{"compound": "4H-silicon carbide", "space_group": "#186", "system": "silicon-on-carbon antisite defect next to the carbon vacancy, 4H polytype, charge -1, spin 1/2, on the quasi-cubic site of C and the quasi-cubic site of C, about C1 symmetry, nucleus: C with 4 Si at 1.86 to 1.90 Å, 4.79 Å from the atom with the most spin", "method": "PBEsol on HSE06 geometries", "¹³C Fermi contact term a [MHz]": 11.7, "dipolar ¹³C hyperfine coupling constant T (A∥ = a_iso + 2T) [MHz]": 1.99, "Voronoi spin population of the atom [electrons]": 0.020}